At the DFT-HSE06 level, InSc$_2$AlO$_6$ (space group R3, rhombohedral) (remark: doubtful: it includes the strain energy of another functional's geometry) shows a mixing enthalpy with respect to R3 InSc$_3$O$_6$ and R3 InAl$_3$O$_6$ of 18.52 meV per atom.